First-principles data

| Crystal | Symmetry | Method | Remark | Magnetic moment [μB/atom] |
|---|---|---|---|---|
| triclinic K$_{11}$Pt$_4$(HSO$_3$)$_4$(SO$_3$)$_4$Br$_2$Cl$_7$ | P1 | DFT (r2SCAN) | - | 0.00 |
| orthorhombic barium zirconium silicide Ba$_2$ZrSi$_2$ | Ibam | r2SCAN+rVV10 | - | 0.00 |
| monoclinic potassium niobium oxide K$_5$Nb$_{12}$O$_{32}$ | P2/m | DFT (r2SCAN) | - | 0.00 |
| rhombohedral bismuth indium iridium oxide Bi$_{12}$In$_{19}$IrO$_{48}$ | R$\bar{3}$ | r2SCANh | - | 0.00 |
| cubic copper fluoride CuF$_3$ | Fd$\bar{3}$m | r2SCAN+U | - | 0.00 |
| hexagonal samarium niobium sulfide SmNb$_4$S$_8$ | P6$_3$/mmc | DFT (r2SCAN) | 4f moments left out; the magnetic order is undecided | 0.04 |
| Ta5Ni35CuIn5Te4 | Amm2 | DFT (r2SCAN) | - | 0.00 |
| pyrite-type NiSe2 | Pa-3 | DFT (r2SCAN) | - | 0.00 |
| tetragonal Sc(SH)S | I4$_1$md | HSEsol | - | 0.00 |
| orthorhombic Li$_2$ZnSi$_2$Te$_2$Se$_4$ | Fdd2 | r2SCANh | - | 0.00 |
| Ga4Ge9P10Te3 | Pm-3 | r2SCAN+rVV10 | - | 0.00 |
| rhombohedral magnesium indium selenide Mg$_2$In$_2$Se$_5$ | R3m | r2SCAN+rVV10 | - | 0.00 |
| Zr3Be5Si | P-6m2 | DFT (r2SCAN) | - | 0.00 |
| rhombohedral thallium niobium fluoride TlNbF$_6$ | R$\bar{3}$ | r2SCAN+rVV10 | - | 0.00 |
| Sc4Ag2GaAl | P4/mmm | DFT (r2SCAN) | - | 0.00 |
| monoclinic Ge$_3$Se$_5$F$_2$ | P2$_1$ | HSE06+D3 | - | 0.00 |
| tetragonal scandium silicide ScSi | I4$_1$/amd | DFT (r2SCAN) | - | 0.00 |
| orthorhombic cesium potassium barium oxide CsKBaO$_2$ | P2$_1$2$_1$2$_1$ | HSE06+D3 | - | 0.00 |
| triclinic magnesium iron vanadium oxide MgFeV$_2$O$_8$ | P$\bar{1}$ | r2SCAN+U | - | 0.00 |
| T2-MgAl$_2$C$_2$ | P$\bar{3}$m1 | HSEsol | - | 0.00 |
| CuAl | P2/m | DFT (r2SCAN) | - | 0.00 |
| monoclinic hafnium tin oxide HfSn$_3$O$_8$ | P2 | r2SCAN+rVV10 | - | 0.00 |
| trigonal copper hafnium sulfide CuHf$_3$S$_6$ | P$\bar{3}$1m | DFT (r2SCAN) | - | 0.00 |
| monoclinic sodium magnesium aluminum phosphide NaMgAlP$_2$ | P2$_1$/c | DFT (r2SCAN) | - | 0.00 |